Computed values

Compound	Symmetry	Functional	Interband transition threshold [eV]	Opaque-surface solar absorptance α$_{sol}$ [%]	Visible transmittance T$_{vis}$ at a film thickness of 10 nm [%]	Spectral width of the hyperbolic regime [eV]	⟨ε$_{2}$^inter⟩ (800–2500 nm)
Sc$_{3}$YC$_{2}$Se$_{2}$	P3m1, No. 156	r2SCAN	0.77	63	34	0.00	3.7